Calculated properties

Within LDA, MnP-type zirconium monotelluride in Pnma is found to have an average DOS within approximately ±0.4 eV of the Fermi level of 0.484 states/eV per atom. Ga6AlBi7 in R3m (on the lattice of Ga6AlSb7) was studied in r2SCAN, where its average DOS within approximately ±0.4 eV of the Fermi level equals 0.050 states/eV per atom. Sn7Ge3PbSi in P3m1 (at 3 GPa) was studied in LDA, where its average DOS within approximately ±0.4 eV of the Fermi level equals 0.065 states/eV per atom. TiNb3Si8 in Cm was studied in r2SCAN, where its average DOS within approximately ±0.4 eV of the Fermi level equals 0.399 states/eV per atom, its highest zone-center phonon frequency of the computed cell equals 449.8 cm-1 and its enthalpy of mixing ΔH_mix from the Cmcm end members NbSi2 and TiSi2 equals 4.228 meV/atom. Nb3Bi in Pm-3n was studied in r²SCAN+SOC, where its average DOS within approximately ±0.4 eV of the Fermi level equals 0.564 states/eV per atom. ZrTiTe6 in Pm was studied in optPBE-vdW, where its average DOS within approximately ±0.4 eV of the Fermi level equals 0.350 states/eV per atom and its enthalpy of mixing ΔH_mix from the P21/m end members ZrTe3 and TiTe3 equals 4.695 meV/atom. Within PBEsol, Li3InMn4Sn4 in I4mm is found to have an average DOS within approximately ±0.4 eV of the Fermi level of 0.609 states/eV per atom, a spin polarisation near the Fermi level of -26.55 %, a highest zone-center phonon frequency of the computed cell of 333.7 cm-1 and a largest local magnetic moment (spin contribution) of 2.550 μ_B. TaIrPtAl in R3m (at the lattice parameters of TaIrCoAl) was studied in HISS, where its average DOS within approximately ±0.4 eV of the Fermi level equals 0.578 states/eV per atom. Ba2Sr2CuPdO4Se2 in I-4m2 was studied in vdW-DF3-opt1, where its average DOS within approximately ±0.4 eV of the Fermi level equals 0.540 states/eV per atom. Within r2SCAN, Co2NiZnN in P4/mmm is found to have an average DOS within approximately ±0.4 eV of the Fermi level of 0.472 states/eV per atom, a spin polarisation near the Fermi level of -62.73 %, a highest zone-center phonon frequency of the computed cell of 650.5 cm-1 and a largest local magnetic moment (spin contribution) of 1.405 μ_B. Y3Bi5O4 in C2 was studied in PBEsol, where its average DOS within approximately ±0.4 eV of the Fermi level equals 0.391 states/eV per atom. TiAg in P-6m2 (superlattice with a 3 + 3 repeat) was studied in rMS-RPBEl, where its average DOS within approximately ±0.4 eV of the Fermi level equals 0.851 states/eV per atom. TaNb2Al9 in Fmmm was studied in r²SCAN+SOC, where its average DOS within approximately ±0.4 eV of the Fermi level equals 0.151 states/eV per atom. Within PBEsol, Sr2Ag8ZnHg in P-6m2 is found to have an average DOS within approximately ±0.4 eV of the Fermi level of 0.377 states/eV per atom, a Hill shear modulus of 28.30 GPa, a Young's modulus (Voigt–Reuss–Hill average) of 75.40 GPa, a C11 of 106.9 GPa, a C12 of 48.54 GPa and a C13 of 59.72 GPa. Y2ZnGa in Immm was studied in SG4, where its average DOS within approximately ±0.4 eV of the Fermi level equals 0.633 states/eV per atom. Within BEEF-vdW, Ti3Fe2Ga3 in P-62m is found to have an average DOS within approximately ±0.4 eV of the Fermi level of 0.747 states/eV per atom. Within WC, Hf4Nb4NiPd3 in I4mm is found to have an average DOS within approximately ±0.4 eV of the Fermi level of 0.786 states/eV per atom. Within GAM, Ta3Ga4 in Immm is found to have an average DOS within approximately ±0.4 eV of the Fermi level of 0.499 states/eV per atom. Co2PtNiAlSi in I212121 was studied in AM05, where its average DOS within approximately ±0.4 eV of the Fermi level equals 1.014 states/eV per atom. Ti6Nb2MoNi3 in Cmmm was studied in r²SCAN+rVV10, where its average DOS within approximately ±0.4 eV of the Fermi level equals 1.018 states/eV per atom and its enthalpy of mixing ΔH_mix from the P4/mmm end members Ti2NbNi and Ti2MoNi equals 10.41 meV/atom. perovskite LaNiO3 in R-3c was studied in optB88-vdW, where its average DOS within approximately ±0.4 eV of the Fermi level equals 0.346 states/eV per atom, its spin polarisation near the Fermi level equals -8.70 % and its largest local magnetic moment (spin contribution) equals 0.213 μ_B. La3FeBi in R3m was studied in r2SCAN, where its average DOS within approximately ±0.4 eV of the Fermi level equals 0.721 states/eV per atom. Within vdW-DF3-opt1, HfZr2BC in C2/c is found to have an average DOS within approximately ±0.4 eV of the Fermi level of 0.548 states/eV per atom and an enthalpy of mixing ΔH_mix from the Immm end members HfZr2C2 and HfZr2B2 of -1.431 meV/atom. Within PBEsol, SrMgHfPt2 in F222 is found to have an average DOS within approximately ±0.4 eV of the Fermi level of 0.665 states/eV per atom and a highest zone-center phonon frequency of the computed cell of 303.2 cm-1. VMo3Cu4Al4 in I4mm (at p = 8 GPa) was studied in MN15-L, where its average DOS within approximately ±0.4 eV of the Fermi level equals 0.441 states/eV per atom. Mg2PtAuSb2 in P-4m2 was studied in LDA, where its average DOS within approximately ±0.4 eV of the Fermi level equals 0.224 states/eV per atom and its enthalpy of mixing ΔH_mix from the F-43m end members MgPtSb and MgAuSb equals -30.86 meV/atom. In3Al4P4Bi3 in R3m was studied in HSE12, where its average DOS within approximately ±0.4 eV of the Fermi level equals 0.182 states/eV per atom. Y4AlGaSi4 in C2/m was studied in WC, where its average DOS within approximately ±0.4 eV of the Fermi level equals 0.486 states/eV per atom. Pt6CdAg3 in Pm was studied in HSE06, where its average DOS within approximately ±0.4 eV of the Fermi level equals 0.448 states/eV per atom and its enthalpy of mixing ΔH_mix from the R-3m end members Pt3Ag2 and Pt3Cd2 equals -16.63 meV/atom. Within PBEsol, Rb2PdCuCl6 in Fm-3m is found to have an average DOS within approximately ±0.4 eV of the Fermi level of 0.221 states/eV per atom, a Hill shear modulus of 12.66 GPa, a Young's modulus (Voigt–Reuss–Hill average) of 34.86 GPa, a highest zone-center phonon frequency of the computed cell of 287.1 cm-1, a Voigt-Reuss-Hill Poisson ratio ν_VRH of 0.378 and an isotropic aggregate VP of 3.983 km s⁻¹. FePtNi10 in C2/m was studied in optB86b-vdW, where its average DOS within approximately ±0.4 eV of the Fermi level equals 1.315 states/eV per atom, its spin polarisation near the Fermi level equals -56.74 % and its largest local magnetic moment (spin contribution) equals 2.894 μ_B. MnFeAl3 in Cmcm was studied in AM05, where its average DOS within approximately ±0.4 eV of the Fermi level equals 0.838 states/eV per atom, its spin polarisation near the Fermi level equals -60.55 % and its largest local magnetic moment (spin contribution) equals 1.309 μ_B.